Simulation summary

Task: estimate the dielectric-dependent PBE0 result for amorphous Al0.8Ta0.2O1.7 deposited on 4H-SiC (remark: a learned potential made the glass).
Answer: calculated dielectric film band gap (Eg) 7.095 eV

Q: What does r2SCAN+rVV10 with HSE06 band edges give for the cubic ZrN(100)/orthorhombic Ag2SiO3(001) contact (remark: this method failed a lab check: a barrier's change between two metals on one substrate)?
A: The Schottky barrier Φn is 0.41 eV and the Schottky barrier Φp is 1.61 eV.